First-principles data

r2SCAN+rVV10 predicts that Ir(001) on NaCl(110) (rock salt structure) (remark: this method failed a lab check: a work of adhesion's change between two substrates) has a W_sep of 0.84 J/m², a work of adhesion Wad (at most 2γ_metal) of 0.84 J/m² and a contact angle θ of 140 degrees.
r2SCAN+rVV10 predicts that Ag(111) on a berlinite-structured GaPO4(01−12) substrate (remark: this method failed a lab check: a work of adhesion's change between two substrates) has a W_sep of 0.71 J/m², a work of adhesion Wad (at most 2γ_metal) of 0.71 J/m² and a contact angle θ of 115 degrees.
r2SCAN+rVV10 predicts that Pd(111) with a Ca(OH)2(0001) overlayer (remark: this method missed its lab check) has a film ε∞,zz (z along the surface normal) of 2.49.
r2SCAN+rVV10 predicts that P63/mmc GaSe(0001) on Pmn21 Cu2CdSiS4(010) has a W_sep of 0.27 J/m², a d_min (film–substrate) of 3.41 angstrom and a potential step due to the interface dipole of -0.14 eV.
a dielectric-dependent hybrid with spin–orbit coupling predicts that the CaZr0.25Ti0.75O3–KSbO3 heterointerface on SrTiO3(001) (remark: this method failed a lab check: barrier for electrons) has a conduction band lineup (KSbO3 measured from CaZr0.25Ti0.75O3) of -3.064 eV.
r2SCAN+rVV10 predicts that P-3m1 Ta2C(0001) on P63/mmc MoTe2(0001) (remark: this method failed a lab check: work of separation) has a W_sep of 1.71 J/m².
r2SCAN+rVV10 predicts that HfB2(10-11) with a TmTl(110) overlayer has a W_sep of 2.66 J/m², a d_min (film–substrate) of 2.54 angstrom and a contact potential Vc of -0.38 eV.
r2SCAN+rVV10 predicts that MgI2(01-11) with a TiW(111) [bcc (111)] overlayer has a d_min (film–substrate) of 2.74 angstrom and a potential step due to the interface dipole of -0.68 eV.
r²SCAN predicts that a-Al2O3 covered by crystalline W3MoC4, with 7 O/nm² at the interface (remark: a learned potential made the glass) has a workfunction of the detached gate metal of 5.465 eV.
r2SCAN+rVV10 with HSE06 band edges predicts that CuGaSe2(110) covered by MgSiAs2(110) (remark: this method missed its lab check) has a valence band lineup (MgSiAs2 measured from CuGaSe2) of -0.16 eV and a conduction band lineup (MgSiAs2 measured from CuGaSe2) of 0.23 eV.
r2SCAN+rVV10 with HSE06 band edges gives Te(10-10) covered by Cr(100) (remark: this method failed a lab check: a barrier's change between two metals on one substrate) a Schottky barrier Φn of 0.23 eV and a Schottky barrier Φp of 0.18 eV.
r2SCAN+rVV10 predicts that TiAl(101) with a ferroelectric orthorhombic ZrO2(210) overlayer (remark: this method missed its lab check) has a bulk static εzz of the film material (z along the film normal) of 22.7 and an optical permittivity ε_opt of the film material (bulk crystal, along the film normal) of 5.02.